Simulation summary

elementary step C2H5* → CH3CH* + H* on the Ni-terminated (100) surface of δ-Ni2Si (axes b < a < c) by rev-vdW-DF2 -> transition-state C–H bond length for the bond being broken 1.99 angstrom, imaginary frequency of the transition state (magnitude, rigid slab) 330 cm^-1, Bader charge on the adsorbate in the transition state (net) -0.77 e, zero-point energy correction to the forward activation energy -0.13 eV
Ni substituting for Si at the Σ11 (113)[1-10] symmetric tilt grain boundary in fluorite NiSi2, one antisite atom per 0.72 nm² by DFT-PBEsol (remark: not checked against measurements) -> Rice-Wang change in work of separation per antisite atom, with the antisite atom left at its as-cleaved site (negative = embrittling) 1.19 eV
reaction Al(CH3)2(Cp)* → Al(CH3)(Cp)* + CH3* on Al/Rh-terminated RhAl(110) by harmonic transition-state theory on RPBE//rev-vdW-DF2 -> lg(k_fwd/s⁻¹) at 200 °C 11.3, lg(k_fwd/s⁻¹) at 300 °C 11.6, lg(k_fwd/s⁻¹) at 400 °C 11.8, log10 of the reverse reaction rate per site in s⁻¹ at unit coverages and 300 °C 8.9, log10 of the reaction probability per incident gas molecule at 300 °C -4.6
clean amorphous InGaZnO4, Si atom (bonded to 3 Cl, and to O of the surface) of intact adsorbed SiHCl3, areal coverage of 0.86 per square nanometer by r2SCAN+rVV10 (remark: one small patch, and a learned potential made the glass; partly dissociated, with a bond stretched by over 18%; at best metastable, as a reacted form is lower) -> shortest Si–Cl bond length 2.02 angstrom, maximum Si–Cl bond length 2.21 angstrom, Si(adsorbate)-O(surface) bond distance 1.65 angstrom, z coordinate relative to the highest non-hydrogen atom of the slab without adsorbate -0.1 angstrom
AlN (wurtzite), B content 8.33% and Gd content 8.33% of cation sites, cell and ions relaxed to zero stress, single Al40B4Gd4N48 SQS cell by DFT-PBEsol -> low-frequency dielectric constant for E ⊥ c, clamped cell 10.14, ε33^S (static) 11.61
RuO4 adsorbed on amorphous SiO2 with 4.1 Si-CH3 per nm², coverage 0.69 per nm², intact by RPBE-D3//r2SCAN+rVV10 (remark: not checked against measurements; one small patch, and a learned potential made the glass; at best metastable, as a reacted form is lower in r2SCAN+rVV10) -> binding energy to the surface (negative if bound) -0.57 eV
trigonal W2C (P-31m, no. 162), point defect Ru_C, lowest-energy inequivalent site, rich limits bounded by the elemental phases or spontaneous vacancy formation, competing compounds not considered by PBEsol on r2SCAN geometries (remark: not checked against measurements) -> dissolution energy of Ru from bulk Ru (W-rich) 4.58 eV, dissolution energy of Ru from bulk Ru (C-rich) 4.79 eV
tetragonal TaP (I41md, no. 109), freestanding NW (wire axis ∥ [110], D = 0.77 nm), 14-atom Ta7P7 repeat unit by DFT (r2SCAN) -> fractional coordination loss 1 − ⟨Z⟩/Z_bulk of the ideal cut (neighbors within 3.03 Å) 29 %, fraction of undercoordinated atoms in the ideal bulk-cut structure 86 %
acetic acid adsorbed on bare β-Si3N4(0001), coverage 0.67 per nm², reacted: split into C2H3O (on N and Si) and OH (on Si), 1 C-O bond opened by r2SCAN+rVV10 (remark: not checked against measurements; the surface is metastable, as it has a lower form; other products may be lower) -> reactive adsorption energy from the gas (negative if exothermic) -6.06 eV
clean (111) face of In2O3 in the bixbyite structure, etch step CHF3(g) → CHF2 (on 1 O) + F (on 2 In) (CHF3 breaking its C-F bond), lateral cell size: 1.78 nm² by HSE06-D3(BJ)//r2SCAN+rVV10 (remark: not checked against measurements) -> binding energy of the reactant to the surface (negative if bound) -0.50 eV, E_rxn (product minus isolated reactants) -2.05 eV
amorphous In-Ga-Zn oxide (In:Ga:Zn = 1:1:2), O atom (bonded to 1 In, 1 Ga and 1 Zn; 3.39 Å from the defect) at interstitial H (charge +1; as a hydroxyl; nearest metals In at 2.5 Å, In at 2.6 Å, Zn at 2.7 Å, In at 2.8 Å and Zn at 2.8 Å) by DFT (r2SCAN) (remark: not checked against measurements; a learned potential made the glass; without the cell's charged background, about 0.2 eV higher per unit of positive charge; with the core hole its sign may differ) -> initial-state oxygen 1s core-electron binding energy minus its mean value in the film without defects -0.26 eV, O 1s binding energy shift in the initial-state approximation, relative to the same atom without the defect 0.06 eV
AlN (wurtzite), Mg content 16.7% and Zr content 16.7% of cation sites, cell and ions relaxed to zero stress, single Al32Mg8Zr8N48 SQS cell by DFT-PBEsol (remark: the same calculation in r2SCAN+rVV10 missed its lab check) -> εxx^∞ (x ⊥ c) 5.39, εzz^∞ (z ∥ c) 5.67